aqueous conversion of [Ge(H2PO4)2(OH)2(H2O)] (trigonal bipyramidal, singlet, ligand bound by 2 phosphoryl O, protonated at phosphoryl O ×4) to [Ge(H2PO4)2(OH)2] (tetrahedral, singlet, ligand bound by 2 phosphoryl O, protonated at phosphoryl O ×4), balanced by liquid water; ligand, in any protonation state: phosphate by r²SCAN-D4/SMD//B3LYP-D4 with no outer waters (remark: not checked against measurements) → ΔG° at 25 °C -1.7 kJ/mol
the aqueous conversion of [Bi(NH3)2(OH)(H2O)3]²⁺ (roughly octahedral, singlet) to [Bi(NH3)2(OH)(H2O)]²⁺ (seesaw, singlet), balanced by liquid water by ωB97M-V/SMD//B3LYP-D4 with no outer waters (remark: not checked against measurements) → ΔG° at 25 °C 1.6 kJ/mol
aqueous conversion of [Zn(C5H8NO2)(H2O)4]⁺ (octahedral, singlet, ligand bound by 1 amine N and 1 carboxyl O) to [Zn(C5H8NO2)(H2O)2]⁺ (tetrahedral, singlet, ligand bound by 1 amine N and 1 carboxyl O), balanced by liquid water; ligand, in any protonation state: L-prolinate by ωB97M-V/SMD//B3LYP-D4 with no outer waters (remark: not checked against measurements) → ΔG° at 25 °C 18.5 kJ/mol
aqueous conversion of [Ni(C6H6O7)(H2O)3] (octahedral, triplet, ligand bound by 1 alcohol OH and 2 carboxyl O, protonated at carboxyl O and coordinated alcohol O) to [Ni(C6H6O7)(H2O)5] (octahedral, triplet, ligand bound by 1 carboxyl O, protonated at alcohol O and carboxyl O), balanced by liquid water; ligand, in any protonation state: citrate by LC-ωPBE-D3(BJ)/SMD//B3LYP-D4 with no outer waters (remark: not checked against measurements) → ΔG° at 25 °C 33.1 kJ/mol
aqueous conversion of [Ti(C2H4NO2)(OH)3(H2O)] (octahedral, singlet, ligand bound by 1 O on N and 1 carbonyl O, protonated at amide N) to [Ti(C2H4NO2)(OH)3] (trigonal bipyramidal, singlet, ligand bound by 1 O on N and 1 carbonyl O, protonated at amide N), balanced by liquid water; ligand, in any protonation state: acetohydroxamate by ωB97M-V/SMD//B3LYP-D4 with 12 explicit outer waters and a learned potential's vibrations (remark: not checked against measurements; unsure by about 10 kJ/mol) → ΔG° at 25 °C 28.0 kJ/mol
aqueous conversion of [Sc(SO4)(H2O)5]⁺ (pentagonal bipyramidal, singlet, ligand bound by 2 sulfuryl O) to [Sc(SO4)(H2O)6]⁺ (capped trigonal prismatic, singlet, ligand bound by 1 sulfuryl O), balanced by liquid water; ligand, in any protonation state: sulfate by LC-ωPBE-D3(BJ)/SMD//B3LYP-D4 with no outer waters (remark: not checked against measurements) → ΔG° at 25 °C 18.7 kJ/mol
aqueous conversion of [Ti(C5H7O2)(OH)(H2O)3]²⁺ (octahedral, singlet, ligand bound by 2 carbonyl O) to [Ti(C5H7O2)(OH)(H2O)4]²⁺ (pentagonal bipyramidal, singlet, ligand bound by 2 carbonyl O), balanced by liquid water; ligand, in any protonation state: acetylacetonate by ωB97M-V/SMD//B3LYP-D4 with 12 explicit outer waters and a learned potential's vibrations (remark: not checked against measurements; unsure by about 10 kJ/mol) → ΔG° at 25 °C 30.0 kJ/mol
aqueous conversion of [YF(OH)(H2O)6]⁺ (dodecahedral, singlet) to [YF(OH)(H2O)4]⁺ (octahedral, singlet), stoichiometry completed with H₂O(l) by PBE0-D3(BJ)/SMD//B3LYP-D4 with no outer waters (remark: not checked against measurements) → ΔG° at 25 °C -9.2 kJ/mol